According to CHGNet 0.3.0 (machine-learned potential), monoclinic Mg$_{2}$CdZnO$_{4}$ (C2/m) (ε$_{biax}$ = +2% in the (100) plane, all other strains zero) has an elastic strain energy of 7.635 meV/atom and an average in-plane normal stress (+ tensile, − compressive) of 5.662 GPa.
At the PET-OMAD-S (machine-learned potential) level, tetragonal Sn$_{3}$C$_{2}$Ge (I-4m2) (+1% axial strain in the [110] direction) shows an elastic strain energy of 0.610 meV/atom and a uniaxial stress σ (positive in tension) of 0.999 GPa.
According to EAM (force field), orthorhombic TaW$_{2}$ (Fmmm) (+1.2% axial strain in the [001] direction) has an elastic strain energy of 2.379 meV/atom and a uniaxial stress σ (positive in tension) of 3.877 GPa.
At the GGA-PBE level, tetragonal Sc$_{3}$In$_{2}$N$_{5}$ (I4/mmm) ((001) plane strained biaxially by -3%) shows an elastic strain energy of 26.62 meV/atom and an average in-plane normal stress (+ tensile, − compressive) of -12.46 GPa.
According to GGA-PBE, monoclinic La$_{2}$Y$_{3}$LuO$_{9}$ (Cm) ((100) plane strained biaxially by -2%) has an elastic strain energy of 9.267 meV/atom and an average in-plane normal stress (+ tensile, − compressive) of -4.984 GPa.
According to BLYP+D3(BJ), ferroelectric sodium nitrite (-0.8% axial strain in the [001] direction) has an elastic strain energy of 0.202 meV/atom and a uniaxial stress σ (positive in tension) of -0.652 GPa.
At the rigid-ion Morse (force field) level, monoclinic BST 50/50 (BaSrTi$_{2}$O$_{6}$) (Cm) (-0.5% axial strain in the [010] direction) (remark: doubtful) shows an elastic strain energy of 0.135 meV/atom and a uniaxial stress σ (positive in tension) of -0.720 GPa.
At the BLYP level, Zr2GeSiS2 (P-4m2) (+0.8% biaxial strain in the (001) plane) shows an elastic strain energy of 1.530 meV/atom and an average in-plane normal stress (+ tensile, − compressive) of 1.710 GPa.